- HfGeN2 (P4/mmm, tetragonal): DFT (PBEsol) ΔE_f -0.70 eV/atom
- La3BiAl2O9 (P4/mmm, tetragonal): PW91 (remark: doubtful: it includes the strain energy of another functional's geometry) ΔE_f -2.63 eV/atom
- CuBiSe2 (R3m, rhombohedral): PET-MAD-S 1.6 (machine-learned potential) ΔE_f -0.12 eV/atom [measured: CuBiSe2 (phase not stated): formation enthalpy -105.9 kJ/mol (298 K, EMF)]
- GeSi4C5 (P3m1, trigonal): DFT (LDA) (remark: doubtful: it includes the strain energy of another functional's geometry) ΔE_f -0.12 eV/atom
- Mg2SSe (P3m1, trigonal): PET-OMAD-S (machine-learned potential) ΔE_f -1.31 eV/atom
- Pb6HgZnS8 (P2/m, monoclinic): DFT (PBEsol) (remark: doubtful: it includes the strain energy of another functional's geometry) ΔE_f -0.46 eV/atom
- WTi2VO8 (Pm, monoclinic): DFT (PBEsol) ΔE_f -2.66 eV/atom
- Hf3ZrN2 (Cc, monoclinic): DFT (PBE) ΔE_f -1.26 eV/atom
- CoGe (R-3m, rhombohedral): rSCAN (remark: doubtful: it includes the strain energy of another functional's geometry) ΔE_f 0.15 eV/atom
- InGaAl2Sb4 (P1, triclinic), P1 ordering, 50% unlike pairs: DFT (PBEsol) ΔE_f -0.09 eV/atom
- EuLaZn5Sn (Cmcm, orthorhombic): PBE+U ΔE_f -0.41 eV/atom
- TaNb3N4 (Pm, monoclinic): DFT (PBE) ΔE_f -0.76 eV/atom
- TaTi2S4Se2 (P-3m1, trigonal): PBE+D3(BJ) ΔE_f -1.24 eV/atom
- VWS2Se2 (P3m1, trigonal): rev-vdW-DF2 ΔE_f -0.82 eV/atom
- Ru2Co2PdNi3 (Pmm2, orthorhombic): DFT (r2SCAN) (remark: doubtful: it includes the strain energy of another functional's geometry) ΔE_f 0.16 eV/atom
- MnPdCoNi5 (Pmm2, orthorhombic): MACE-MPA-0 (machine-learned potential) ΔE_f -0.01 eV/atom
- Fe2GeC4 (Fd-3m, cubic): DFT (PBEsol) ΔE_f 1.06 eV/atom
- Pr2Co2SiS8 (Cmc21): DFT (PBE) ΔE_f -1.27 eV/atom
- MgZr2As3Cl (P4/mmm): AM05 ΔE_f -0.97 eV/atom
- TaN (P6_3/mmc, hexagonal): DFT (LDA) (remark: doubtful: it includes the strain energy of another functional's geometry) ΔE_f -1.46 eV/atom [measured: TaN (phase not stated): formation enthalpy -252.3 kJ/mol (298 K)]
- Hf2NbTiO8 (P-42m): DFT (LDA) (remark: doubtful: it includes the strain energy of another functional's geometry) ΔE_f -3.54 eV/atom
- Li4EuLu3Sn4 (P63mc): PBE+U ΔE_f -0.56 eV/atom
- Zn2TiMnO6 (P4/mmm, tetragonal): DFT (LDA) (remark: not the ground state) ΔE_f -1.77 eV/atom
- Ga4NPAs2 (R3m): DFT (LDA) (remark: doubtful: it includes the strain energy of another functional's geometry) ΔE_f -0.28 eV/atom
- wurtzite BeSe: SevenNet-0 (machine-learned potential) ΔE_f -0.81 eV/atom
- ScAlN2 (P4/mmm, tetragonal): DFT (PBE) ΔE_f -1.37 eV/atom
- Ru2PdPtSi2 (P-6m2, hexagonal): DFT (LDA) (remark: doubtful: it includes the strain energy of another functional's geometry) ΔE_f -0.33 eV/atom
- CdSb (P6_3mc, hexagonal): DFT (r2SCAN) (remark: doubtful: it includes the strain energy of another functional's geometry) ΔE_f 0.13 eV/atom [measured: CdSb (Pbca): formation enthalpy -14.39 kJ/mol]
- MgCd5S3Se3 (P3m1): DFT (r2SCAN) (remark: doubtful: it includes the strain energy of another functional's geometry) ΔE_f -0.90 eV/atom
- RePt3SSe7 (P3m1): DFT (LDA) ΔE_f -0.27 eV/atom
- Ge2Si (I4/mmm, tetragonal): DFT (PBE) ΔE_f 0.45 eV/atom
- K5NaS3 (P-62m): r2SCAN+D3(BJ) (remark: doubtful: it includes the strain energy of another functional's geometry) ΔE_f -1.14 eV/atom